DFT results

According to DD-PBE0 on HSE06 geometries, a Hg-on-Ga substitution (Hg(Ga)) in GaN (gallium nitride) (charge 0, spin 1/2, about Cs symmetry, nucleus: Hg with 4 N at 2.17 to 2.32 Å, part of the defect, 2.32 Å from the atom with the most spin) (remark: the isotropic part lacks core polarization) has a ¹⁹⁹Hg isotropic hyperfine parameter a of -1107 MHz and an anisotropic ¹⁹⁹Hg hyperfine constant b (A∥ = a + 2b) of 103 MHz.
According to r2SCAN on HSE06 geometries, a Hg-on-Si substitution (Hg(Si)) in 4H-silicon carbide (4H polytype, charge -1, spin 1/2, on the hexagonal site of Si, about C1 symmetry, nucleus: Hg with 4 C at 2.15 to 2.22 Å, part of the defect, 2.22 Å from the atom with the most spin) (remark: the isotropic part lacks core polarization) has a ¹⁹⁹Hg isotropic hyperfine parameter a of -796 MHz and an anisotropic ¹⁹⁹Hg hyperfine constant b (A∥ = a + 2b) of 171 MHz.
According to DD-PBE0 on HSE06 geometries, a Hg-on-Al substitution (Hg(Al)) in AlN (aluminum nitride) (charge +1, spin 1, about Cs symmetry, nucleus: Hg with 4 N at 2.11 to 2.26 Å, part of the defect, 2.26 Å from the atom with the most spin) (remark: the isotropic part lacks core polarization) has a ¹⁹⁹Hg isotropic hyperfine parameter a of -1489 MHz and an anisotropic ¹⁹⁹Hg hyperfine constant b (A∥ = a + 2b) of -45.9 MHz.
According to hybrid DFT (HSE06), Hg on Ge's site in diamond-cubic Ge (Fd-3m) (at the measured lattice, charge -1, spin 1/2, about Cs symmetry, nucleus: Hg with 4 Ge at 2.50 to 2.59 Å, part of the defect, 2.59 Å from the atom with the most spin) (remark: probably depends on the cell's size; sensitive to the k-mesh; the isotropic part lacks core polarization) has a ¹⁹⁹Hg isotropic hyperfine parameter a of -336 MHz and an anisotropic ¹⁹⁹Hg hyperfine constant b (A∥ = a + 2b) of 120 MHz.